DFT results

Compound; Case; Method; Remark; Energy referenced to the polar Pca21 film [meV per formula unit]
polar orthorhombic (Pca21) ZrO2 with La on 6.25% of the cation sites and Ta on 6.25% of the cation sites; clamped to the polar phase's (001) plane at 0% biaxial strain, in its own lowest orientation, one quasi-random Zr28La2Ta2O64 cell; r2SCAN meta-GGA; not checked against measurements; 0.0
tetragonal (P42/nmc) Hf0.5Zr0.5O2 with Ba on 3.12% of the cation sites and compensating vacancies on 1.56% of the O sites; clamped to the polar phase's (111) plane at -2% biaxial strain, in its own lowest orientation, one quasi-random Zr16Hf15BaO63 cell; r2SCAN meta-GGA; "the same calculation in r2SCAN+rVV10 missed its lab check; the tetragonal cell is distorted, and is tetragonal only on average"; 12.7
Hf₀.₅Zr₀.₅O₂ + 6.25 at.% Sr (cation basis), orthorhombic Pbca, antipolar, with 3.12% of O sites empty to balance the dopant charge; in-plane lattice fixed to the polar phase's (001) plane at -2% biaxial strain, most stable orientation of this phase, one Hf₁₅Zr₁₅Sr₂O₆₂ special quasirandom structure; r2SCAN+rVV10; not checked against measurements; -52.7